When In11Ga12Sn2P23 (space group No. 156) is calculated with HSE06, the formation energy per atom is -0.35 eV/atom. We ran r2SCAN on LiTa3Os4 (space group No. 139) and found that its ρ_calc is 17.90 g/cc, its E_coh is 7.64 eV/atom and its DOS at the Fermi level is 0.126 per eV per atom. When the (170) face of CaAcGe3 (space group No. 63) is calculated with r2SCAN, the E_vac − EF is 3.48 eV. We ran HSE06 on calcium gallate (space group No. 11) and found that its calculated bandgap energy is 5.22 eV. We ran r2SCAN on Mg2InSb2 (space group P-3m1) and found that its ρ_calc is 4.83 g/cc, its energy above the convex hull of competing phases is 106 meV atom⁻¹, its E_coh is 2.48 eV/atom and its DOS at the Fermi level is 0.34 per eV per atom. We ran r2SCAN on NiRh3 (space group No. 221) and found that its shear elastic modulus is 131 GPa and its E is 335 GPa. We ran HSE06 on Zn23SiS24 (space group No. 8) and found that its calculated bandgap energy is 1.79 eV. When Ca4NiFeMo2O12 (space group P-1) is calculated with r²SCAN+U, the calculated minimum direct energy gap is 0.98 eV.